Calculated properties

| formula | case | functional | remark | ⁶⁹Ga isotropic HFC constant [MHz] | principal value of A(⁶⁹Ga) with the smallest magnitude [MHz] | principal value of A(⁶⁹Ga) with the second-largest magnitude [MHz] | largest-magnitude principal value of the ⁶⁹Ga hyperfine tensor [MHz] |
|---|---|---|---|---|---|---|---|
| non-crystalline InGaZnO₄ | Ga atom (neighbours O at 1.83, 1.86, 1.88 and 1.89 Å; nearest metal Ga at 3.10 Å; 2.83 Å from the defect) at interstitial H (charge 0; as H on metal; nearest metals Zn at 1.8 Å, Ga at 2.5 Å, Ga at 2.6 Å, Ga at 2.8 Å and Zn at 2.9 Å) | r²SCAN | a learned potential made the glass; the structure isn't a minimum in HSE06; this method's Ga and In couplings were 30 to 70% too small in two measured radicals; the isotropic part lacks core polarization; this form is never the stable one in HSE06 | -21.9 | -21.3 | -21.4 | -23.0 |